Calculated properties

Q: What does BEEF-vdW give for HfAuAg in I4mm, no. 107?
A: The DOS near E_F (about ±0.2 eV) is 0.581 states/eV per atom, the average v_F is 2.361 10⁵ m/s, the orientationally averaged unscreened plasma frequency is 2.591 eV, the ħω_p,ab is 2.647 eV, the ω_p ∥ c is 2.473 eV and the orientationally averaged ρλ figure of merit is 25.22 10⁻¹⁶ Ω m².